DFT results

- cubic technetium(VI) oxide (space group Pm3̄m), at: M: PBEsol, harmonic ω_min(M) (PBEsol, < 0 if imaginary) -26 1/cm